{"compound": "trigonal zinc platinum oxide (ZnPt₂O₆)", "space_group": "P3̄1m", "method": "hybrid DFT (HSE06)", "calculated band gap [eV]": 0.00}
{"compound": "tetragonal lanthanum zirconium arsenide (La₄ZrAs₅)", "space_group": "I4", "method": "r2SCAN+rVV10", "colour CIELAB (L*)": 68, "colour CIELAB (a*)": -1, "colour CIELAB (b*)": 1, "colour CIELAB (C*)": 2}
{"compound": "Sc5Mg2Pd2Pt", "space_group": "P4/mbm", "method": "DFT (r2SCAN)", "quadrupole coupling size (Pd) [MHz]": 134, "highest NQR line (Pd) [MHz]": 35.5}
{"compound": "tetragonal calcium zirconium bismuth antimonide (Ca₂Zr₂BiSb)", "space_group": "P4mm", "method": "r2SCAN+rVV10", "formation energy [eV/atom]": -0.83}
{"compound": "Ti3Ni4Bi2Sb2", "space_group": "I-42m", "method": "DFT (r2SCAN)", "bulk modulus [GPa]": 117}
{"compound": "orthorhombic intermetallic CaInGa₃", "space_group": "Pmn2₁", "method": "DFT (r2SCAN)", "quadrupole coupling size (In) [MHz]": 116, "highest NQR line (In) [MHz]": 18.4}
{"compound": "cubic intermetallic ScAgSn", "space_group": "F4̄3m", "method": "DFT (r2SCAN)", "formation energy [eV/atom]": -0.48}
{"compound": "monoclinic intermetallic Sr₃Ca₂Ga₂", "space_group": "C2/m", "method": "DFT (r2SCAN)", "volume [Å³/atom]": 37.2}
{"compound": "monoclinic Cs₂Mg₂Te₂Se", "space_group": "C2/m", "method": "r2SCAN+rVV10", "mean Bader charge (Cs) [e]": 0.77, "mean Bader charge (Mg) [e]": 1.62, "mean Bader charge (Te) [e]": -1.60, "mean Bader charge (Se) [e]": -1.59}
{"compound": "tetragonal intermetallic YHf₂Ir₂", "space_group": "I4/mmm", "method": "DFT (r2SCAN)", "states at the Fermi level [per eV per atom]": 0.74}
{"compound": "triclinic C₁₀H₈FNO₂S", "space_group": "P1̄", "method": "r2SCAN+rVV10 shifted to the HSE06 gap", "refractive index at 589 nm (at 25° from a)": 1.59, "refractive index at 589 nm (at 26° from b)": 1.82, "refractive index at 589 nm (at 47° from c)": 1.90}
{"compound": "MgCoIrGa", "space_group": "F-43m", "method": "DFT (r2SCAN)", "states at the Fermi level per eV per atom of its element (Co 3d)": 0.33, "states at the Fermi level per eV per atom of its element (Ir 5d)": 0.22, "states at the Fermi level per eV per atom of its element (Ga 4s)": 0.033, "states at the Fermi level per eV per atom of its element (Ga 4p)": 0.22}
{"compound": "Au2SbSe", "space_group": "Cm", "system": "121Sb Mössbauer spectrum", "method": "DFT (r2SCAN)", "isomer shift against InSb (Sb) [mm/s]": -3.05, "quadrupole coupling (Sb) [mm/s]": -10.52, "field gradient Vzz (Sb) [×10²¹ V/m²]": 24.0, "field gradient's asymmetry (Sb)": 0.30}
{"compound": "BaSrSn", "space_group": "Pnma", "method": "DFT (r2SCAN)", "calculated least direct gap [eV]": 0.31, "calculated band gap with spin-orbit coupling [eV]": 0.30}
{"compound": "tetragonal intermetallic Nb₆PdPt", "space_group": "I4/mmm", "method": "DFT (r2SCAN)", "volume [Å³/atom]": 17.3}
{"compound": "orthorhombic strontium germanide (SrGe₅)", "space_group": "Imma", "method": "DFT (r2SCAN)", "interband ε2 (3 eV)": 21, "interband ε2 (5 eV)": 6.9}